First-principles data

DFT (PBEsol) gives monoclinic barium strontium oxide Ba2SrO3 (C2/m) (C2/m order) an energy difference ΔE with respect to the Immm ordered configuration of -0.537 meV/atom.